Within DFT (r2SCAN), AgAlSiS₄ (space group I4̄, #82) is found to have a constant-volume specific heat capacity at 298 K of 0.509 J g⁻¹ K⁻¹. Within r2SCAN+U, Mg₆CoMnO₈ (space group P4/mmm, #123) is found to have a constant-volume specific heat capacity at 298 K of 0.791 J g⁻¹ K⁻¹. Within DFT (r2SCAN), HfAuGa (space group F4̄3m, #216) is found to have a constant-volume specific heat capacity at 298 K of 0.162 J g⁻¹ K⁻¹. Within DFT (r2SCAN), BaSrNF (space group R3m, #160) is found to have a constant-volume specific heat capacity at 298 K of 0.358 J g⁻¹ K⁻¹. Sr₃NiScO₆ (space group C2/c, #15) was studied in r2SCAN+U, where its constant-volume specific heat capacity at 298 K equals 0.487 J g⁻¹ K⁻¹. CaZnZr₂N₄ (space group Cmcm, #63) was studied in DFT (r2SCAN), where its constant-volume specific heat capacity at 298 K equals 0.458 J g⁻¹ K⁻¹. Within r2SCAN+U, NiMnSc2O6 (space group P21/c) is found to have a constant-volume specific heat capacity at 298 K of 0.620 J g⁻¹ K⁻¹. Within DFT (r2SCAN), Sr₂Fe₃O₃S₂ (space group Pbam, #55) is found to have a constant-volume specific heat capacity at 298 K of 0.485 J g⁻¹ K⁻¹.